First-principles data

| Formula | Space group | Method | Remark | Result |
|---|---|---|---|---|
| Zr6BBi2 | P-62m, No. 189 | r²SCAN | - | shear modulus 64.5 GPa; Young's modulus 163 GPa; Poisson ratio 0.26; density 8.40 g/cm³; hydrostatic bulk modulus 114 GPa; universal anisotropy index 0.18 |
| Y4NiSn8 | Pmm2, No. 25 | r²SCAN | metallic, and in good metals electrons carry most of the heat | bulk over shear modulus 1.67; longitudinal sound speed 4.17 km/s; transverse sound speed 2.41 km/s; mean sound speed 2.67 km/s; Debye temperature 272 K; minimum lattice thermal conductivity 0.58 W/(m K) |
| K2Np2VS6 | C2/m, No. 12 | r2SCAN+rVV10 | - | other spins edge below the valence band top 1.63 eV; other spins edge above the conduction band bottom 0.87 eV |
| Sr4Rh2CuZn | P-6m2, No. 187 | r2SCAN+rVV10 | - | width of hyperbolic range 0.00 eV; mean interband ε2 from 800 to 2500 nm 24 |
| Nb3SeIBr3Cl3 | P3m1 | r2SCAN+rVV10 | - | mean Bader basin volume (Nb) 13.8 Å³; mean Bader basin volume (Se) 28.7 Å³; mean Bader basin volume (I) 37.1 Å³; mean Bader basin volume (Br) 31.4 Å³; mean Bader basin volume (Cl) 26.6 Å³ |
| RbEu2I5 | P21/c | r2SCAN+rVV10 | - | magnetic moment 1.8 μB/atom |
| SrIrAl4 | Pmma | r²SCAN | - | computed band gap 0.0 eV |
| La4PS3 | I4/mmm, No. 139 | r2SCAN+rVV10 | - | absorption of a small sphere in water (400 to 700 nm) 17 μm²/μm³; absorption of a small sphere in water (700 to 1350 nm) 31 μm²/μm³ |
| C8H8CdN6S2 | P2_1/c, No. 14 | r2SCAN+rVV10 | - | electron density of states mass 2.8 m_e; effective density of conduction states at 300 K 1.2e+20 per cm³; distance to the next conduction band 0.00 eV; hole mass 3.7 m_e; hole density of states mass 7.3 m_e; effective density of valence states at 300 K 5e+20 per cm³ |
| Ag3Bi7S12 | C2/m | r²SCAN | - | electron effective mass 0.38 m_e |
| Ca5IrAu2 | Pbam, No. 55 | r²SCAN | - | electrons per atom (filled shells, Ir 5d) 9.0; band centre from the Fermi level (filled shells, Ir 5d) -1.81 eV; electrons per atom (filled shells, Au 5d) 9.9; band centre from the Fermi level (filled shells, Au 5d) -4.71 eV |
| Cs8I3Br5 | R-3m, No. 166 | r2SCAN+rVV10 | - | computed least direct gap 4.48 eV; computed band gap with spin-orbit coupling 4.20 eV |